Calculated properties

Ti3Mo5 [P4/mmm], +2.4% biaxial strain in the (110) plane by DFT-r2SCAN -> density of states within about 0.2 eV of the Fermi energy 1.053 states/eV per atom, mean biaxial stress (tension positive) 4.879 GPa
tetragonal TiCoNi$_2$Ge$_2$ [#99], on the lattice of TiPdNi2Ge2 by DFT-r2SCAN -> density of states within about 0.2 eV of the Fermi energy 0.590 states/eV per atom, degree of spin polarisation around E$_F$ -41.19 %, shear modulus (VRH average) 53.11 GPa, Hill-averaged Young's modulus 140.2 GPa, elastic tensor component C$_{11}$ 180.4 GPa, elastic tensor component C$_{12}$ 86.23 GPa
monoclinic Cd$_4$HgO$_5$ [#12], +1.2% biaxial strain in the (001) plane by DFT-r2SCAN (remark: doubtful: the average over energy may be far from the value at the Fermi level itself, and can even change the other way) -> density of states within about 0.2 eV of the Fermi energy 0.221 states/eV per atom
tetragonal Sr$_5$Ba [#123], on the lattice of Sr5Ca by DFT-PBEsol -> density of states within about 0.2 eV of the Fermi energy 1.094 states/eV per atom, shear modulus (VRH average) 7.76 GPa, Hill-averaged Young's modulus 19.77 GPa, elastic tensor component C$_{11}$ 17.61 GPa, elastic tensor component C$_{12}$ 13.16 GPa, elastic tensor component C$_{13}$ 12.68 GPa